crystal & space group & system & functional & remark & result \\
\hline
Mg$_{2}$NaKP$_{2}$ & P4mm & - & AM05 & - & calculated largest energy gap near the Fermi level 1.468 eV; calculated energy of the lowest unoccupied state relative to the highest occupied state 1.468 eV \\
PtCo(110) & P4/nmm & 7.6 Å thick film & DFT-r2SCAN & - & surface energy 2.22 J m⁻² \\
Hf4Co7Ge6 & Im-3m & W substituting for Co (6-fold site), 1 in 14 & r2SCAN+rVV10 & - & electronic density of states near the Fermi level (within about 0.4 eV) 0.437 states/eV per atom \\
Sn$_{2}$SiGeO$_{8}$ & I$\bar{4}$m2 & - & DFT-r2SCAN & - & calculated bandgap energy 2.47 eV \\
SnGaZr$_{4}$N$_{2}$ & P$\bar{6}$m2 & neutral nitrogen vacancy ($\mathrm{V_{N}}$), 32-atom cell, μ$_{i}$ = μ$_{i}$(pure element) & DFT-HSE06 & doubtful: it includes the strain energy of another functional's geometry & formation energy E$_{f}$ 4.26 eV \\
AgAuMn(110) & I4mm & 7.1 Å thick film & DFT-PBEsol & - & net magnetization 1.40 μ_B/atom \\
Pd$_{3}$BaGe & Imma & neutral germanium vacancy ($\mathrm{V_{Ge}}$), 30-atom cell, μ$_{i}$ = μ$_{i}$(pure element) & PET-OMat-S (machine-learned potential) & - & formation energy E$_{f}$ 2.63 eV \\
Rh$_{2}$Ru & I4/mmm & - & DFT-PBEsol & - & formation energy 0.00 eV/atom \\
SnGeSi$_{4}$N$_{8}$ & I$\bar{4}$ & neutral interstitial germanium ($\mathrm{Ge_{i}}$), 28-atom cell, μ$_{i}$ = μ$_{i}$(pure element) & DFT-r2SCAN & - & formation energy E$_{f}$ 7.45 eV \\
Ga$_{2}$In$_{2}$CdZnSe$_{4}$Te$_{4}$ & C2 & - & DFT-PBEsol & - & volume 29.2 Å3/atom \\
Sn$_{2}$O$_{3}$ (tin sesquioxide) & C2/m & - & r2SCAN+D3(BJ) & - & volume 15.8 Å3/atom \\
PbInZn$_{4}$Si$_{2}$As$_{8}$ & Amm2 & - & DFT-r2SCAN & - & ρ 5.472 g/cm3; mean distance to the closest neighbouring atom 2.423 Å; lattice parameter a 8.112 Å; b-axis length 8.137 Å; unit cell dimension c 11.39 Å; mean separation ⟨d⟩ between indium and its 4 closest neighbors 2.636 Å \\
Ca2Ir2Ni & Immm & - & PET-OMat-S (machine-learned potential) & without LO-TO splitting & highest-frequency Γ mode without LO–TO splitting 237 cm-1 \\
W$_{2}$VGeSi$_{5}$ & I4mm & - & PET-OMat-S (machine-learned potential) & without LO-TO splitting & highest-frequency Γ mode without LO–TO splitting 405 cm-1 \\
MnAlSi & Pnma & neutral Si-on-Mn antisite, 24-atom cell & PBEsol+DMFT & - & largest paramagnetic-state d-shell local moment at long times 0.481 μ_B; largest instantaneous d-shell magnetic moment 1.861 μ_B \\
Al$_{4}$GaIn$_{3}$Sb$_{3}$As$_{5}$ & Pm & - & r2SCAN50 & - & calculated bandgap energy 3.14 eV \\